We ran GGA-PBE on GeSi11 (P-4m2) and found that its elastic stiffness constant C13 is 55.03 GPa, its elastic stiffness constant C33 is 148.9 GPa and its elastic stiffness constant C44 is 73.53 GPa.
We ran GGA-PBE on trigonal VTaC (P3m1) and found that its elastic stiffness constant C13 is 121.6 GPa, its elastic stiffness constant C33 is 448.1 GPa, its elastic stiffness constant C44 is 95.31 GPa, its polycrystalline Poisson's ratio ν (Hill average) is 0.277, its v_L (polycrystal) is 6.073 km s⁻¹ and its polycrystalline shear wave velocity is 3.374 km s⁻¹.
When Sn3S2Se4 (P3m1) is calculated with PBE+D3(BJ), the elastic stiffness constant C13 is 16.55 GPa, the elastic stiffness constant C33 is 31.63 GPa and the elastic stiffness constant C44 is 11.21 GPa.
We ran PBE+D3(BJ) on hexagonal ordered W0.5Mo0.5O2 (P-6m2) and found that its elastic stiffness constant C13 is 9.97 GPa, its elastic stiffness constant C33 is 58.41 GPa and its elastic stiffness constant C44 is 10.82 GPa.
When MgCd2ZnTe4 (I-4) is calculated with GGA-PBEsol, the elastic stiffness constant C13 is 35.90 GPa, the elastic stiffness constant C33 is 55.41 GPa, the elastic stiffness constant C44 is 20.94 GPa and the polycrystalline Poisson's ratio ν (Hill average) is 0.338.
We ran GGA-PBEsol on tetragonal Al2Co (I4/mmm) and found that its elastic stiffness constant C13 is 117.9 GPa, its elastic stiffness constant C33 is 209.8 GPa, its elastic stiffness constant C44 is 148.1 GPa and its polycrystalline Poisson's ratio ν (Hill average) is 0.296.
When BiSbI6 (P312) is calculated with PBE+D3(BJ), the elastic stiffness constant C13 is 4.67 GPa, the elastic stiffness constant C33 is 17.05 GPa and the elastic stiffness constant C44 is 4.23 GPa.
We ran GGA-PBE on Mo3Fe3Al2C2 (P-4m2) and found that its elastic stiffness constant C13 is 111.7 GPa, its elastic stiffness constant C33 is 414.3 GPa, its elastic stiffness constant C44 is 64.43 GPa, its maximum local spin moment is 1.717 μB and its polycrystalline Poisson's ratio ν (Hill average) is 0.302.
When tetragonal ordered Na0.5Li0.5CuSe (P4mm) is calculated with GGA-PBE, the elastic stiffness constant C13 is 21.48 GPa, the elastic stiffness constant C33 is 26.95 GPa, the elastic stiffness constant C44 is 15.35 GPa and the polycrystalline Poisson's ratio ν (Hill average) is 0.274.
When trigonal In3TlCs4I8 (P-3m1) is calculated with GGA-PBE, the elastic stiffness constant C13 is 9.63 GPa, the elastic stiffness constant C33 is 19.59 GPa, the elastic stiffness constant C44 is 7.86 GPa, the maximum phonon frequency at Γ (simulation cell) is 74.54 1/cm, the polycrystalline Poisson's ratio ν (Hill average) is 0.340 and the v_L (polycrystal) is 2.057 km s⁻¹.
We ran GGA-PBEsol on tetragonal AgTiHf (I4mm) and found that its elastic stiffness constant C13 is 109.4 GPa, its elastic stiffness constant C33 is 157.3 GPa, its elastic stiffness constant C44 is 77.19 GPa, its polycrystalline Poisson's ratio ν (Hill average) is 0.316, its v_L (polycrystal) is 4.381 km s⁻¹ and its polycrystalline shear wave velocity is 2.273 km s⁻¹.
When trigonal HfSiC2 (P3m1) is calculated with GGA-PBEsol, the elastic stiffness constant C13 is 133.3 GPa, the elastic stiffness constant C33 is 237.8 GPa, the elastic stiffness constant C44 is 45.29 GPa, the polycrystalline Poisson's ratio ν (Hill average) is 0.338, the v_L (polycrystal) is 5.887 km s⁻¹ and the polycrystalline shear wave velocity is 2.912 km s⁻¹.
We ran GGA-PBEsol on rhombohedral Al2NP (R-3m) and found that its elastic stiffness constant C13 is 108.4 GPa, its elastic stiffness constant C33 is 303.2 GPa, its elastic stiffness constant C44 is 77.64 GPa, its polycrystalline Poisson's ratio ν (Hill average) is 0.352, its v_L (polycrystal) is 7.889 km s⁻¹ and its polycrystalline shear wave velocity is 3.771 km s⁻¹.
When trigonal LiSbTe2 (P-3m1) is calculated with GGA-PBEsol, the elastic stiffness constant C13 is 21.01 GPa, the elastic stiffness constant C33 is 49.91 GPa, the elastic stiffness constant C44 is 24.31 GPa, the polycrystalline Poisson's ratio ν (Hill average) is 0.247, the v_L (polycrystal) is 3.300 km s⁻¹ and the polycrystalline shear wave velocity is 1.914 km s⁻¹.
When ScAlO3 (R3c) is calculated with GGA-PBE, the elastic stiffness constant C13 is 91.18 GPa, the elastic stiffness constant C33 is 249.8 GPa, the elastic stiffness constant C44 is 95.60 GPa, the polycrystalline Poisson's ratio ν (Hill average) is 0.269, the v_L (polycrystal) is 8.860 km s⁻¹ and the polycrystalline shear wave velocity is 4.978 km s⁻¹. Experiment gives ScAlO3 (Pnma) a longitudinal speed of sound of 9.25 km/s (polycrystal, bulk density 4.15 g/cm3). Experiment gives ScAlO3 (perovskite, Pnma) a transverse speed of sound of 5.72 km/s (isotropic aggregate).
We ran GGA-PBE on tetragonal Cu2TiMg (P4/mmm) and found that its elastic stiffness constant C13 is 73.75 GPa, its elastic stiffness constant C33 is 129.3 GPa, its elastic stiffness constant C44 is 56.62 GPa and its maximum local spin moment is 0.340 μB.
We ran GGA-PBE on tetragonal AlCrMo (I4mm) (remark: doubtful) and found that its elastic stiffness constant C13 is 132.1 GPa, its elastic stiffness constant C33 is 261.7 GPa, its elastic stiffness constant C44 is 74.79 GPa, its polycrystalline Poisson's ratio ν (Hill average) is 0.303, its v_L (polycrystal) is 6.572 km s⁻¹ and its polycrystalline shear wave velocity is 3.491 km s⁻¹.
We ran GGA-PBEsol on Pt2GeSi (P4mm) and found that its elastic stiffness constant C13 is 133.6 GPa, its elastic stiffness constant C33 is 383.5 GPa, its elastic stiffness constant C44 is 78.40 GPa, its polycrystalline Poisson's ratio ν (Hill average) is 0.331, its v_L (polycrystal) is 4.511 km s⁻¹ and its polycrystalline shear wave velocity is 2.270 km s⁻¹.
We ran GGA-PBEsol on trigonal NbVCN (P3m1) and found that its elastic stiffness constant C13 is 133.7 GPa, its elastic stiffness constant C33 is 804.0 GPa and its elastic stiffness constant C44 is 146.7 GPa.
We ran GGA-PBEsol on tetragonal Al3PAs2 (I-4m2) and found that its elastic stiffness constant C13 is 58.30 GPa, its elastic stiffness constant C33 is 113.7 GPa, its elastic stiffness constant C44 is 53.35 GPa, its polycrystalline Poisson's ratio ν (Hill average) is 0.273, its estimated Vickers hardness (empirical correlation) is 6.228 GPa and its v_L (polycrystal) is 6.348 km s⁻¹.
When trigonal AlB2P2As (P3m1) is calculated with GGA-PBE, the elastic stiffness constant C13 is 45.08 GPa, the elastic stiffness constant C33 is 286.9 GPa and the elastic stiffness constant C44 is 72.80 GPa.
When rhombohedral ordered In0.4Ga0.4Al0.2P (R3m) is calculated with GGA-PBE, the elastic stiffness constant C13 is 34.81 GPa, the elastic stiffness constant C33 is 143.2 GPa, the elastic stiffness constant C44 is 34.84 GPa, the polycrystalline Poisson's ratio ν (Hill average) is 0.258, the estimated Vickers hardness (empirical correlation) is 6.027 GPa and the v_L (polycrystal) is 5.548 km s⁻¹.
We ran PBE+D3 on rhombohedral ordered Mg0.5Zn0.5Se (R3m) and found that its elastic stiffness constant C13 is 38.11 GPa, its elastic stiffness constant C33 is 94.97 GPa and its elastic stiffness constant C44 is 15.62 GPa.
We ran PBE+D3(BJ) on rhombohedral ordered AlP0.5As0.5 (R3m) and found that its elastic stiffness constant C13 is 40.34 GPa, its elastic stiffness constant C33 is 158.7 GPa, its elastic stiffness constant C44 is 39.49 GPa, its polycrystalline Poisson's ratio ν (Hill average) is 0.263, its estimated Vickers hardness (empirical correlation) is 6.782 GPa and its v_L (polycrystal) is 6.730 km s⁻¹.